Simulation summary

r²SCAN+rVV10 gives the reaction O-SiH(NMe2)2* + H2O → O-Si(NMe2)2(OH)* + H2 (co-reactant's ligand exchange; following O-H* + SiH(NMe2)3 → O-SiH(NMe2)2* + HNMe2; the grafted Si is bonded to one O of the surface) on low-cristobalite SiO2(101) carrying 4.9 single (Q³) SiOH groups per 100 Å² (1.63 nm² surface cell) (remark: not checked against measurements) an adsorption energy prior to reaction (negative values indicate binding) of -0.70 eV, an E_rxn (non-interacting reactants to non-interacting products) of -1.12 eV, an energy of reaction ΔEr at the most favourable site studied (reactants and products both separated) of -1.30 eV and a net energy change for adsorption plus surface reaction, starting from separated reactants and excluding product desorption of -0.75 eV.
rev-vdW-DF2 predicts that RhF on Zn-precovered Rh(111) (11.9 Zn/nm²) (1.01 nm² surface supercell) (remark: this method missed its lab check on clean surfaces) has a formation energy w.r.t. Rh(s) + HF(g) + H2(g) of -0.40 eV and a change in adsorption energy relative to the clean surface (positive = weaker binding) of -1.42 eV.
HSE06-D3(BJ)//r²SCAN+rVV10 gives the etch step (*Si)SiF3 + Cl(g) → *Si• + SiClF3(g) (Cl• breaking the last Si-Si back bond; once the site has reacted with 2 F2) on Si(111), with one F on each top Si atom (1.15 nm² cell) (remark: this method missed its lab check on barriers; an adsorbed atom starts beneath the surface; its electronic state is in doubt; semilocal DFT tends to lower or remove radicals' barriers; without the halogen atom's spin-orbit coupling) a transition state energy with respect to the separated reactants of 0.27 eV.
LAK on r²SCAN geometries gives an O atom (bonded to 2 Ga and 1 Zn; 3.09 Å from the defect) at an O vacancy (charge 0; the missing O was bonded to 2 Ga and 2 Zn; nearest metals Ga at 1.6 Å, Ga at 1.8 Å, Zn at 2.5 Å, Zn at 2.6 Å and Zn at 2.8 Å) in amorphous Ga-Zn oxide (Ga:Zn = 2:1) (remark: such values missed their lab check; a learned potential made the glass) a ¹⁷O quadrupole coupling C_Q (eQV_zz/h) of 5.39 MHz.
HISS predicts that a N_i center in HZO (HfZrO4) [Pc, no. 7] (total magnetic moment 0 μB for q = -1 and 1 μB for q = -2) (remark: one charge is never the lowest (negative U); from an extrapolated curve; such barriers missed their lab check, and real ones can be far lower) has a Marcus activation energy for electron capture by the defect in charge state -1 of 0.22 eV.
ωB97X-D3(BJ) predicts that the TS for the homogeneous vapor-phase exchange of ligands that converts WH2Br3 and SiH4 into WH3Br2 and SiH3Br (via the spin-doublet route) has a r_W–Br (breaking bond) of 2.62 Å, a bond order (Mayer) of the W–Br bond undergoing cleavage of 0.53, a r_Si–H (breaking bond) of 1.90 Å, a bond order (Mayer) of the Si–H bond undergoing cleavage of 0.24, an interatomic distance R(W-H) of the incipient bond of 1.73 Å and a Mayer bond order between the bond-forming W and H atoms of 0.64.
r²SCAN+rVV10 predicts that single Nb atom on a suspended 1T-PtSe2 monolayer containing a single Pt vacancy (adsorbed state reached from the upper face, periodic substrate layer of 47 atoms) has a highest occupied molecular orbital (HOMO) energy with respect to the vacuum on the atom's side of the sheet of -4.50 eV and an E_LUMO vs. vacuum level on the side with the atom of -4.24 eV.
r2SCAN gives C on B's site next to Si on B's site in h-BN [P63/mmc] (at the measured lattice, charge 0) (remark: such values missed their lab check, which had only other elements) an initial-state B 1s core-level binding-energy shift relative to the perfect crystal (single atom 2.2 Å from the defect center, lower value of the 2 inequivalent sites at that distance) of 0.31 eV, an initial-state B 1s core-level binding energy shift relative to the pristine crystal for an atom 2.2 Å from the defect center (higher value of 2 inequivalent site types at that distance) of 0.56 eV, an initial-state contribution to the B 1s XPS binding-energy shift from the pristine crystal, averaged over 2 atoms 3.3 Å from the defect centre of 0.58 eV, an initial-state contribution to the B 1s XPS binding-energy shift from the pristine crystal, averaged over 2 atoms 3.4 Å from the defect centre of -0.24 eV, an initial-state B 1s core-level binding-energy shift relative to the perfect crystal (single atom 3.8 Å from the defect center, lower value of the 2 inequivalent sites at that distance) of -0.28 eV and an initial-state B 1s core-level binding energy shift relative to the pristine crystal for an atom 3.8 Å from the defect center (higher value of 2 inequivalent site types at that distance) of 0.51 eV.
r²SCAN ΔSCF on r²SCAN+rVV10 geometries gives a surface O atom (bonded to H and Al, and to Hf of the adsorbate; accepting an H bond from O; level with the adsorbate-free surface's top heavy atom) beside intact adsorbed HfCl4 on α-Al2O3(1-102) after hydroxylation, with 4.1 OH/nm² in terminal and 4.1 OH/nm² in bridging positions (θ = 0.82 nm⁻²) (remark: its lab check passed, but had no case like this; a bond of the surface opens) a BE(O 1s) relative to E_vac of the surface prior to adsorption (single-line experimental calibration) of 536.86 eV, an O 1s binding energy shift relative to the substrate peak of 1.04 eV, an initial-state term of ΔEB(O 1s) relative to the substrate line of 0.67 eV and an O 1s XPS shift due to final-state effects, measured from the substrate's own peak of 0.37 eV.
HSE06-D3(BJ)//r²SCAN+rVV10 gives the etch step *NH + HCl(g) → Cl (held as an anion, near the surface but with no covalent bond to it) + *NH-H (HCl splitting its H-Cl bond) on AlN(10-10), with one NH2 on each top Al and one H on each top N (0.93 nm² cell) a theoretical band gap of the thin slab before the reaction step, including surface states of 4.91 eV, a slab valence band maximum (VBM) including surface states, relative to vacuum, before reaction of -5.93 eV and a lowest unoccupied orbital energy of the initial slab on the absolute vacuum scale of -1.01 eV.
PBEsol on HSE06 geometries gives an O vacancy with added S (charge +2; 1.4 Å into the amorphous InGa3Zn2O8 from the interface; nearest its centre are S at 0.0 Å, O at 1.7 Å and Al at 2.3 Å) in a stack of a-Al2O3 on a-InGa3Zn2O8 (remark: atoms' shifts narrowly missed their lab check; one small model of the interface; includes a wider rearrangement of the stack; an unsure alignment; atoms move off their sites) an initial-state O 1s XPS shift produced by the defect at a single atomic site 1.7 Å from its center of 2.34 eV, an initial-state Al 2p XPS shift produced by the defect at a single atomic site 2.3 Å from its center of 0.01 eV, an initial-state Zn 2p XPS shift produced by the defect at a single atomic site 2.5 Å from its center of 0.96 eV, an initial-state In 3d XPS shift produced by the defect at a single atomic site 2.6 Å from its center of 0.55 eV, an initial-state O 1s core-electron binding energy shift (ΔCEBE) induced by the defect on one atom lying 2.9 Å from its centre, the lower in value of 2 classes at that radius of 0.11 eV and a defect-induced ΔEB(O 1s) (initial state, one atom 2.9 Å from the defect center, higher of 2 distinct values there) of 0.62 eV.
r²SCAN with semicore states gives a Zn atom (bonded to 4 O at 1.96 to 2.04 Å) (the higher in coupling of 2 such) in amorphous InZnO_x (In/Zn = 1/2) (defect-free, melt-quenched sample 4) (remark: such values missed their lab check; a learned potential made the glass) an electric quadrupole interaction constant C_Q(⁶⁷Zn) of 19.7 MHz.